DFT results

When three-step thermal ALD of NbSi2 with Nb(CH3O)5, SiHCl3 and H2 pulses, in that order, on Si-terminated NbSi2(10-12) (doses: 10 Pa for 2 s then 100 Pa for 10 s then 100 Pa for 10 s, with 5 s purges) is calculated with a mean-field microkinetic model on rev-vdW-DF2 (worse than guessing on published processes) (remark: this model missed its lab check; growth from the precursor alone may be false; the model has no sink for the precursor's carbon, so any that stays limits growth; some by-products' volatility is assumed; saturation is unsure, as dense layers rebuild the surface; etching, with solid SiO2 favoured; that may be false, as this functional puts deposition too far uphill), the net Nb GPC at 400 °C is -0.81 atoms/nm² and the net Si GPC at 400 °C is -1.6 atoms/nm².